formula & system & functional & remark & indium-115 quadrupolar coupling C_Q [MHz] \\
\hline
InGaZnO$_{4}$ in a low-density amorphous state at 5.24 g/cm³ & In atom (bonded to 5 O; 2.75 Å from the defect) at an O vacancy holding two H (charge 0; as two H on metals; the missing O was bonded to 2 In and 2 Zn; nearest metals In at 1.9 Å, In at 2.2 Å, Zn at 2.3 Å, Zn at 2.3 Å and Ga at 3.4 Å) & LAK on r²SCAN geometries & such values missed their lab check, which had only other elements; a learned potential made the glass & 257 \\